Computed values

Q: What does PBEsol on r2SCAN+rVV10 geometries give for (Nb, N) co-substituted perovskite SrZrO3 (1 Nb on Zr sites and 1 N on O sites per 8 formula units) (minimum-energy configuration among those sampled, fully optimized, P1 symmetry, a ≤ b ≤ c in pseudocubic notation) (remark: not checked against measurements)?
A: The ⟨Z*_aa⟩ of N is -1.93 e, the avg. N Born effective charge (BEC, bb component) is -1.93 e and the avg. N Born effective charge (BEC, cc component) is -5.55 e.